We ran PBE0-D3(BJ)//ωB97X-D3(BJ) on the gas-phase dissociative electron attachment e⁻ + Rh(MeCp) → Rh⁻ + MeCp (remark: not checked against measurements; an atom's spin-orbit lowering may be too small) and found that its minimum energy thermochemically required for the reaction at 0 K is 2.06 eV.
We ran DFT (r2SCAN) on an In atom (bonded to 5 O; 3.51 Å from the defect) at interstitial H (charge -1; as H on metal; nearest metals Zn at 1.6 Å, Zn at 1.7 Å, Ga at 2.7 Å, In at 2.9 Å and In at 3.3 Å) in amorphous InGaZnO4 (cooled at 3 K/ps) (remark: not checked against measurements; a learned potential made the glass; usually not the lowest form at this charge; without the cell's charged background, about 0.2 eV higher per unit of positive charge; with the core hole its sign may differ) and found that its initial-state In 1s binding energy relative to the average for indium in the defect-free film is -0.31 eV and its initial-state In 1s core-level shift (CLS) from the same atom's binding energy in the pristine structure is -0.07 eV.
We ran scalar-relativistic r²SCAN on an isolated pair of neutral Nb and La atoms (lowest electronic state found, spin-unrestricted) (remark: spin-contaminated, so the true ground state's may differ) and found that its Nα − Nβ at R = 1.4 Å is 0.00, its Nα − Nβ at R = 1.5 Å is 0.00, its Nα − Nβ at R = 1.6 Å is 0.00, its Nα − Nβ at R = 1.8 Å is 0.00, its Nα − Nβ at R = 2 Å is 0.00 and its Nα − Nβ at R = 2.2 Å is 2.
When gaseous SiClBrI (name: bromochloroiodosilyl radical) is calculated with ωB97X-D3(BJ), the Hirshfeld charge on Si is 0.22 e, the Hirshfeld charge on Cl is -0.10 e, the Hirshfeld charge on Br is -0.08 e, the Hirshfeld charge on I is -0.04 e, the integrated spin density on the Si atom (Hirshfeld partitioning) is 0.61 and the integrated spin density on the Cl atom (Hirshfeld partitioning) is 0.10.
When single Li atom on Se-deficient freestanding monolayer 1H-MoSe₂, one Se atom removed from the top surface is calculated with RPBE on r²SCAN+rVV10 geometries (remark: the same calculation in r2SCAN+rVV10 missed its lab check; the top is a crossing of two electronic states), the saddle-point energy for permeation relative to the free atom is 1.59 eV and the relative energy of the pass-through transition state (zero: adatom on pristine sheet) is 2.67 eV.
When an isolated Rb⁰–Re⁰ atom pair (spin-polarized (unrestricted), lowest state found) is calculated with scalar-relativistic PBE0 (remark: unlike r2SCAN's), the Nα − Nβ at R = 1.6 Å is 2 and the Nα − Nβ at R = 1.8 Å is 2.
When Sn(NMe2)4 adsorbed on Si0.5Ge0.5(100), with OH on each dimer's Si and H on its Ge, on alternate sides of the row (adsorbed without dissociation, 0.82/nm²) is calculated with r²SCAN+rVV10 (remark: not checked against measurements; one random arrangement of the alloy; at best metastable, as a reacted form is lower in r2SCAN+rVV10), the adsorption energy E_ads (negative = exothermic) is -1.20 eV.
We ran HSE06 ΔSCF on r²SCAN+rVV10 geometries on a surface O atom (bonded to Si, and to Si of the adsorbate; level with the adsorbate-free surface's top heavy atom) beside the adsorbed product of the step O-SiMe2(NMe2)* + O3 → O-SiMe2(NMeCH2-OOOH)* (earlier: SiMe2(NMe2)2 binds at O-H and loses NMe2 as HNMe2) on α-cristobalite SiO2(101) with 4.9 single silanols per nm² (coverage 0.61 per nm²) (remark: its lab check passed, but had no case like this; the product may have lower forms) and found that its O 1s core-level binding energy (CLBE, from the surface's pre-adsorption vacuum level, aligned to one measured peak) is 537.76 eV and its XPS chemical shift of O 1s from the substrate component is -0.20 eV.
We ran rev-vdW-DF2 with HSE06 band edges on the Zn interstitial in α-AlF₃ (atoms exchanged with reservoirs of the pure elements) (remark: a lower state may be missing; an unsure finite-size correction; not checked against measurements) and found that its formation energy with the Fermi level at midgap is 2.00 eV and its lowest-formation-energy charge state at midgap is 2 e.
We ran BEEF-vdW + harmonic transition-state theory on rescaled rev-vdW-DF2 geometries and vibrations on inward diffusion of C at the Pd(100) surface (1.6 C atoms/nm², from its most stable site on the surface to that up to 2.15 Å deep) and found that its log₁₀(k/s⁻¹) at 200 °C is 0.5, its log₁₀(k/s⁻¹) at 300 °C is 2.6 and its log₁₀(k/s⁻¹) at 400 °C is 4.2.
When trimethylindium adsorbed on bare TiN(100) (1.16 nm² cell, gas at 10 Pa) is calculated with transition-state theory on optB88-vdW//r²SCAN+rVV10 (remark: not checked against measurements), the log10 of the equilibrium fractional coverage by the intact molecule at 250 °C, ignoring reactions is -2.6.
We ran HSE06 ΔSCF on r²SCAN+rVV10 geometries on a Hf atom (in C8H25HfN4; bonded to 4 N, and to O of the surface) of reacted Hf(NMe2)4 (turned into C8H25HfN4 (with H from the slab, on O)) on 4H-SiC(0001) surface with one OH bonded to each topmost Si atom (adsorption density 1.02 nm⁻²) (remark: not checked against measurements; an idealized termination; other products may be lower; less sure for a transition metal in a compound) and found that its ΔEb(Hf 4f7/2) with respect to Hf with 4 N nearest neighbors in gaseous Hf[N(CH3)2]4 is 0.68 eV.
When CaBe2Ge2-type SrPd₂Sb₂ (structure optimized with r2SCAN) is calculated with HSE06 + Boltzmann transport with a constant mean free path (remark: the same calculation in r2SCAN missed its lab check; so anisotropic that a polycrystal's value can lie far from the mean), the ordinary Hall coefficient R0 at 295 K in a weak field parallel to a (negative for electron-like carriers) is 1.95 ×10⁻¹⁰ m³/C, the low-field ordinary Hall coefficient RH at 295 K for B ∥ c is -1.92 ×10⁻¹⁰ m³/C and the ordinary Hall coefficient R0 in the weak-field limit at 295 K, averaged over directions (negative for electron-like carriers) is 0.662 ×10⁻¹⁰ m³/C.
We ran r²SCAN+rVV10 with PBEsol's Born charges and ε∞ on Hf-substituted perovskite CaTiO₃ (6 Hf on Ti sites per 8 formula units) (1 SQS cell, unstressed, sp. gr. P1, apc ≤ bpc ≤ cpc, monodomain, 0 K, const. strain) (remark: not checked against measurements; the cell is polar, so this may be a frozen ferroelectric's response; r2SCAN+rVV10 overestimates undoped CaTiO3's permittivity) and found that its effective dielectric constant along the a axis over a ±1 MV/cm field range is 46.7, its induced polarization along the a axis at E = 1 MV/cm is 4.05 μC/cm2 and its capacitive energy density at an a-axis electric field of 1 MV/cm is 2.01 J/cm³.
We ran r²SCAN with half a core hole on an O atom (neighbours In at 2.07 Å (which has 5 O), In at 2.09 Å (5 O), Zn at 2.27 Å (5 O)) in a-In-Zn-O (cation ratio In:Zn = 1:1) (melt-quench model no. 3, without defects, 1 eV smearing, energy calibration from the experimental ZnO peak position) (remark: such values missed their lab check; a learned potential made the glass) and found that its O K-edge XANES onset energy at σ = 0.25 Mb is 530.53 eV, its E_centroid (O K-edge XAS, 528–548 eV) is 538.11 eV, its O K-edge XANES peak energy (peak 1 of 4) is 532.3 eV, its energy position of oxygen K-edge XANES peak 2 of 4 is 535.8 eV, its energy of the 3rd of 4 absorption maxima at the oxygen K edge is 538.9 eV and its E_peak (O K-edge XAS, peak 4 of 4) is 544.2 eV.
We ran HSE06 on r²SCAN geometries on a Ga atom (neighbours O at 1.83, 1.91, 1.97, 1.98 and 1.98 Å; nearest metal Ga at 2.72 Å; 4.62 Å from the defect) at an O vacancy (charge +1; the missing O was bonded to 3 Ga; nearest metals Ga at 1.7 Å, Ga at 2.1 Å, Ga at 2.4 Å, Ga at 2.6 Å and Ga at 3.3 Å) in amorphous form of Ga₂O₃ (remark: a learned potential made the glass; this form is never the stable one in HSE06) and found that its integrated s spin density within the atom's PAW sphere is 0.002 electrons, its p-orbital spin population in the atom's PAW sphere is 0.002 electrons and its d contribution to the atomic spin moment inside the PAW sphere is 0.001 electrons.